Calculated properties

Crystal; Symmetry; Case; Theory; Remark; Result
SbAt3; #148; free-standing 2D crystal, 1 layer thick; HSE03; -; electron affinity (EA) 4.04 eV
HfZrSn; P-62m; -; HISS; -; calculated VBM–CBM gap 0.00 eV
Ti3Ni4Si4; Immm; -; BEEF-vdW; doubtful: it includes the strain energy of another functional's geometry; ΔH_f -0.74 eV per atom
Fe5RhPt2; #139; silver atom occupying a rhodium lattice site, substituted fraction x = 1/4; BEEF-vdW; doubtful: it includes the strain energy of another functional's geometry; substitution energy E_sub 0.93 eV
NbRu3Co2Al4(110) slab; #99; 8.5 Å thin film; MACE-MPA-0 (machine-learned potential); -; specific surface energy 2.01 J m⁻²
C15 TiCo2; Fd-3m; Ge substituting for Ti, 1 in 8; HSEsol; -; "N(E) within ~0.4 eV of E_F 0.457 states/eV per atom; DOS spin polarization near E_F -1.12 %; total spin magnetic moment of the cell 17.6 μB; maximum local spin moment 1.828 μB"
Pt3Al; I4/mcm; W substituting for Pt (site 1 of 2), 4.17% W; MS1; -; N(E) within ~0.4 eV of E_F 0.491 states/eV per atom
TiMoSi; #62; platinum atom occupying a molybdenum lattice site, substituted fraction x = 1/8; TM; -; N(E) within ~0.4 eV of E_F 0.585 states/eV per atom
PdAu2Al6; Immm; (001) surface, 12.6 Å film; PET-MAD-S 1.6 (machine-learned potential); -; specific surface energy 1.22 J m⁻²
InNiGe(110) slab; #216; 6.3 Å thin film; DFT-LDA; doubtful: it includes the strain energy of another functional's geometry; specific surface energy 1.21 J m⁻²
Nb2Ru(11-20) slab; #164; 4.5 Å thin film; MS-PBEl; -; N(E) within ~0.2 eV of E_F 1.104 states/eV per atom
IrCo9; P-6m2; -; DFT (PBEsol); -; "N(E) within ~0.4 eV of E_F 1.066 states/eV per atom; DOS spin polarization near E_F -31.85 %; maximum local spin moment 1.661 μB"
Zr6N2O(001) slab; #58; 4.9 Å thin film; MACE-MPA-0 (machine-learned potential); -; specific surface energy 1.98 J m⁻²
Sc2CoGa; #225; -; DFT-LDA; not the ground state; "N(E) within ~0.2 eV of E_F 0.643 states/eV per atom; average Fermi velocity 4.236 10⁵ m/s"
CsPbInCl6; P312; Sn substituting for Pb, 1 in 6; r2SCAN meta-GGA; doubtful: it includes the strain energy of another functional's geometry; substitution energy E_sub 0.82 eV
gahnite (zinc aluminate); -; ruthenium atom occupying an aluminum lattice site, substituted fraction x = 1/8; HSE06 hybrid DFT; -; "length of lattice vector a 8.141 angstrom; average bond length at the dopant site (6 nearest neighbors) 2.041 angstrom; volume change per atom 2.241 %"